| Formula | Space group | Functional | Calculated band gap [eV] | measured |
|---|---|---|---|---|
| Na2BaSi4 | No. 46 | HSE06 | 1.56 | - |
| CeTi4N6 | No. 63 | r2SCAN | 0.00 | - |
| Zn2SeS | No. 115 | HSE06 | 2.82 | - |
| Cs8Hg7NiH8F48 | Cm | HSE06 | 1.76 | - |
| RbCu4Se3 | No. 123 | r2SCAN | 0.00 | - |
| CaPbO3 | Pnma | HSE06 | 1.71 | - |
| Lu2ZrO5 | No. 63 | HSE06 | 5.78 | - |
| InAl31C16Se8S8 | No. 1 | r²SCANh | 2.40 | - |
| Lu3TaO7 | No. 20 | DD-r²SCANH with spin-orbit coupling | 5.91 | - |
| MgPbP2 | No. 122 | G0W0 with spin-orbit coupling | 1.19 | - |
| La4Sb3 | I-43d | r²SCANh | 0.00 | band gap = 0 eV (anti-Th3P4 type, a metal, no gap) |
| As4Te3S3 | No. 8 | HSE06 | 0.95 | - |
| Sr2CaTi3O9 | No. 123 | HSE06 | 3.36 | - |
| Ba2SrUO6 | Fm-3m | HSE06 | 4.23 | - |
| Co5Ni | No. 189 | r2SCAN | 0.00 | - |
| Li2BaPt3 | No. 191 | r2SCAN | 0.00 | - |